DFT results

a free-standing (011) film of 8 cation layers cut from polar orthorhombic (Pca21) ZrO2 (polar axis c, at -1.5% biaxial strain, bare) was studied in LDA on r2SCAN+rVV10 geometries (remark: not checked against measurements; includes the effect of the field from its faces' net charge; it may have no barrier to the lower form; only metastable), where its (E_slab − N·E_bulk)/(2A), with E_bulk at the same strain as the slab equals 2.001 J m⁻² and its energy difference ΔE relative to the undeformed monoclinic (P21/c) bulk crystal equals 607.4 meV per cation.
a free-standing (111) film of 2 cation layers cut from polar orthorhombic (Pca21) HfO2 (polar axis c, with 4 × (O replaced by 2 F) on each face per 45 Å² cell) was studied in HSE06 on r2SCAN+rVV10 geometries (remark: not checked against measurements; includes the effect of the field from its faces' net charge; it may have no barrier to the lower form; only metastable), where its slab excess energy over the bulk crystal and isolated HF and H2O at 0 K, divided by the combined area of both faces equals -0.616 J m⁻², its relative energy ΔE with the bulk m-phase (P21/c) and isolated HF and H2O at 0 K as reference states equals -359.6 meV per cation and its reaction energy relative to the bare film per O replaced by 2 F, consuming HF and releasing H2O (negative if favorable) equals -1.290 eV.